formula & system & theory & remark & result \\
\hline
protolytic elimination of H2 from SiH2IN(CH3)2 + HI to form SiHI2N(CH3)2 in the gas phase & - & CCSD(T)//ωB97X-D3(BJ) & - & enthalpy change of the reaction at 298 K -69.1 kJ/mol \\
gas-phase reaction Ti(N(CH3)2)4 + Si(NH2)4 → Ti(N(CH3)2)3(NH2) + Si(NH2)3(N(CH3)2) & second reactant: a molecular model of an amino group; surface modeled: silicon nitride & PBE0-D3(BJ)//ωB97X-D3(BJ) & not checked against measurements & enthalpy change of the reaction at 298 K 15.1 kJ/mol \\
the gas-phase protolysis AlH(CH3)2 + H2 → AlH2(CH3) + CH4 & - & CCSD(T)//ωB97X-D3(BJ) & - & enthalpy change of the reaction at 298 K -13.7 kJ/mol \\
reaction BBr3(g) + SiH2Cl2(g) → BBr2SiHCl2(g) + HBr(g) & - & PBE0-D3(BJ)//ωB97X-D3(BJ) & not checked against measurements & enthalpy change of the reaction at 298 K 69.3 kJ/mol \\
the gas-phase protolysis Cu(iPr-amd) + (CH3)3CNH2 → Cu((CH3)3CNH) + HiPr-amd & HiPr-amd: N,N'-diisopropylacetamidine, iPr-amd: N,N'-diisopropylacetamidinate & PBE0-D3(BJ)//ωB97X-D3(BJ) & the same calculation in ωB97M-V missed its lab check on transition metals' reaction enthalpies & enthalpy change of the reaction at 298 K 65.0 kJ/mol \\
the gas-phase ligand exchange CrO2Cl2 + AlI3 → CrO2ClI + AlClI2 & - & r2SCAN-D4//ωB97X-D3(BJ) & not checked against measurements & enthalpy change of the reaction at 298 K -21.3 kJ/mol \\
the gas-phase oxygen transfer RhCl(PF3)2 + N2O → RhOCl(PF3)2 + N2 & - & r2SCAN-D4//ωB97X-D3(BJ) & the same calculation in ωB97M-V missed its lab check on transition metals' reaction enthalpies; a species has a lower, rearranged form & enthalpy change of the reaction at 298 K -50.1 kJ/mol \\
the gas-phase oxidative addition Pt(CH3)2(CO) + HI → PtH(CH3)2I(CO) & - & CCSD(T)//ωB97X-D3(BJ) & the same calculation in ωB97M-V missed its lab check on transition metals' reaction enthalpies; a species has a lower, rearranged form & enthalpy change of the reaction at 298 K -89.0 kJ/mol \\
protolytic elimination of HCl from MoO(OH)3Cl + H2O to form MoO(OH)4 in the gas phase & - & ωB97M-V//ωB97X-D3(BJ) & this method missed its lab check on transition metals' reaction enthalpies & enthalpy change of the reaction at 298 K 32.5 kJ/mol; Gibbs free energy change for the reaction at 100 °C and 1 bar 34.2 kJ/mol; Gibbs free energy change for the reaction at 200 °C and 1 bar 34.5 kJ/mol; Gibbs free energy change for the reaction at 300 °C and 1 bar 34.7 kJ/mol; Gibbs free energy change for the reaction at 400 °C and 1 bar 34.7 kJ/mol \\
the gas-phase protolysis BClI2 + HI → BI3 + HCl & - & PBE0-D3(BJ)//ωB97X-D3(BJ) & - & enthalpy change of the reaction at 298 K 22.0 kJ/mol \\
reaction Ta(CH3O)5(g) + SiH4(g) → Ta(CH3O)4(SiH3)(g) + CH3OH(g) & - & r2SCAN-D4//ωB97X-D3(BJ) & not checked against measurements & enthalpy change of the reaction at 298 K 130.5 kJ/mol \\
the gas-phase reaction RuCp2 + Si(OH)(OSiH3)3 → RuCp(OH) + Si(OSiH3)3(cyclo[CHCHCHCHCH]) & second reactant: a molecular model of a lone silanol; surface modeled: silica & r2SCAN-D4//ωB97X-D3(BJ) & not checked against measurements & enthalpy change of the reaction at 298 K 340.2 kJ/mol \\
abstraction Pt(CH3)2(CO)2(g) + O(g) → Pt(CH2)(CH3)(CO)2(g) + OH(g) & - & CCSD(T)//ωB97X-D3(BJ) & the same calculation in ωB97M-V missed its lab check on transition metals' reaction enthalpies & enthalpy change of the reaction at 298 K -18.1 kJ/mol \\
abstraction SiH2Cl2(g) + Br(g) → SiHCl2(g) + HBr(g) & - & PBE0-D3(BJ)//ωB97X-D3(BJ) & - & enthalpy change of the reaction at 298 K 6.0 kJ/mol \\
the gas-phase ligand exchange SiH2I2 + TiCl4 → SiHClI2 + TiHCl3 & - & PW6B95-D3(BJ)//ωB97X-D3(BJ) & not checked against measurements & enthalpy change of the reaction at 298 K 84.6 kJ/mol \\
the gas-phase ligand exchange Cu(iPr-amd) + SiH2Cl2 → CuH + SiHCl2N(C(CH3)(NCH(CH3)2))(CH(CH3)2) & iPr-amd: N,N'-diisopropylacetamidinate & PW6B95-D3(BJ)//ωB97X-D3(BJ) & not checked against measurements & enthalpy change of the reaction at 298 K -33.2 kJ/mol \\
gas-phase protolysis Pt(acac)2 + (CH3)2NNH2 → Pt(CH3N(CH3)NH)(acac) + Hacac & Hacac: acetylacetone (enol), acac: acetylacetonate & ωB97M-V//ωB97X-D3(BJ) & this method missed its lab check on transition metals' reaction enthalpies & enthalpy change of the reaction at 298 K 55.5 kJ/mol; Gibbs free energy change for the reaction at 100 °C and 1 bar 46.2 kJ/mol; Gibbs free energy change for the reaction at 200 °C and 1 bar 43.5 kJ/mol; Gibbs free energy change for the reaction at 300 °C and 1 bar 40.8 kJ/mol; Gibbs free energy change for the reaction at 400 °C and 1 bar 38.1 kJ/mol \\
the gas-phase ligand exchange Ru(dmpd)2 + AlCl3 → Ru(dmpd)Cl + Al(dmpd)Cl2 & dmpd: 2,4-dimethylpentadienyl & ωB97M-V//ωB97X-D3(BJ) & not checked against measurements & enthalpy change of the reaction at 298 K 140.8 kJ/mol; Gibbs free energy change for the reaction at 100 °C and 1 bar 119.7 kJ/mol; Gibbs free energy change for the reaction at 200 °C and 1 bar 115.5 kJ/mol; Gibbs free energy change for the reaction at 300 °C and 1 bar 111.4 kJ/mol; Gibbs free energy change for the reaction at 400 °C and 1 bar 107.6 kJ/mol \\
the gas-phase ligand exchange Ti(CH3)Cl3 + Al(N(CH3)2)3 → Ti(N(CH3)2)(CH3)Cl2 + Al(N(CH3)2)2Cl & - & ωB97M-V//ωB97X-D3(BJ) & not checked against measurements & enthalpy change of the reaction at 298 K -34.1 kJ/mol; Gibbs free energy change for the reaction at 100 °C and 1 bar -45.8 kJ/mol; Gibbs free energy change for the reaction at 200 °C and 1 bar -48.7 kJ/mol; Gibbs free energy change for the reaction at 300 °C and 1 bar -51.5 kJ/mol; Gibbs free energy change for the reaction at 400 °C and 1 bar -54.3 kJ/mol \\
ligand-exchange pathway from GeCl3CH2CH3 + Zn(C2H5)2 to GeCl2(CH2CH3)2 + Zn(C2H5)Cl in the gas phase & - & r2SCAN-D4//ωB97X-D3(BJ) & not checked against measurements & enthalpy change of the reaction at 298 K -99.1 kJ/mol \\
protolytic elimination of HCl from RhClI2 + HI to form RhI3 in the gas phase & - & PW6B95-D3(BJ)//ωB97X-D3(BJ) & the same calculation in ωB97M-V missed its lab check on transition metals' reaction enthalpies; a ground state's spin is unsure & enthalpy change of the reaction at 298 K -56.0 kJ/mol \\
protolytic elimination of HI from HfH3I + H2 to form HfH4 in the gas phase & - & CCSD(T)//ωB97X-D3(BJ) & the same calculation in ωB97M-V missed its lab check on transition metals' reaction enthalpies & enthalpy change of the reaction at 298 K 197.2 kJ/mol \\
the gas-phase ligand exchange Ni(tmeda)Cl2 + SiH(CH3)3 → NiH(tmeda)Cl + SiCl(CH3)3 & tmeda: tetramethylethylenediamine & PBE0-D3(BJ)//ωB97X-D3(BJ) & not checked against measurements; a ground state's spin is unsure & enthalpy change of the reaction at 298 K 54.6 kJ/mol \\
the gas-phase ligand exchange WO2Cl2 + BBr3 → WO2BrCl + BBr2Cl & - & PBE0-D3(BJ)//ωB97X-D3(BJ) & not checked against measurements & enthalpy change of the reaction at 298 K -13.5 kJ/mol \\
protolytic elimination of HF from SiF3NH2 + NH3 to form SiF2(NH2)2 in the gas phase & - & PBE0-D3(BJ)//ωB97X-D3(BJ) & - & enthalpy change of the reaction at 298 K 67.5 kJ/mol \\
ligand-exchange pathway from WHCl4 + SiH4 to WH2Cl3 + SiH3Cl in the gas phase & - & CCSD(T)//ωB97X-D3(BJ) & not checked against measurements; a structure keeps a stray imaginary mode; strong spin-orbit coupling is left out & enthalpy change of the reaction at 298 K -13.1 kJ/mol \\
the gas-phase ligand exchange InH(CH3)2 + AlH3 → InH2(CH3) + AlH2(CH3) & - & CCSD(T)//ωB97X-D3(BJ) & not checked against measurements & enthalpy change of the reaction at 298 K -18.1 kJ/mol \\
Sn(N(CH3)2)4 + OH → Sn(CH3NCH2)(N(CH3)2)3 + H2O (gas-phase abstraction) & - & PW6B95-D3(BJ)//ωB97X-D3(BJ) & - & enthalpy change of the reaction at 298 K -117.8 kJ/mol \\
gas-phase reaction MoH2Cp2 + Si(NH2)4 → MoH(NHSi(NH2)3)Cp2 + H2 & second reactant: a molecular model of an amino group; surface modeled: silicon nitride & PW6B95-D3(BJ)//ωB97X-D3(BJ) & not checked against measurements & enthalpy change of the reaction at 298 K 51.1 kJ/mol \\
gas-phase protolytic ligand exchange between Ga(C2H5)3 and CH3C(O)OH forming Ga(CH3C(O)O)(C2H5)2 and C2H6 & - & CCSD(T)//ωB97X-D3(BJ) & - & enthalpy change of the reaction at 298 K -170.3 kJ/mol \\
the gas-phase ligand exchange Nb(CH3)Cl4 + Al(CH3)3 → Nb(CH3)2Cl3 + Al(CH3)2Cl & - & r2SCAN-D4//ωB97X-D3(BJ) & not checked against measurements & enthalpy change of the reaction at 298 K -38.1 kJ/mol \\
protolytic elimination of CH4 from Si(CH3)(OCH3)3 + CH3OH to form Si(OCH3)4 in the gas phase & - & r2SCAN-D4//ωB97X-D3(BJ) & - & enthalpy change of the reaction at 298 K -119.1 kJ/mol \\